DFT results

ZnInGa5 (P4/mmm) by r2SCAN => (ρλ)_max (worst transport axis) 9.08 ×10⁻¹⁶ Ω m²
VFeCo (I4mm) by r2SCAN => (ρλ)_max (worst transport axis) 11.1 ×10⁻¹⁶ Ω m², spin polarization P of the electric current -9 %